First-principles data

| crystal | symmetry | theory | calculated lowest direct band-gap energy E_dir [eV] | experimental value |
|---|---|---|---|---|
| rhombohedral ordered ZnSe0.5Te0.5 | R3m | B1WC | 1.493 | ZnSe0.5Te0.5 (alloy, F-43m): band gap = 2.12 eV |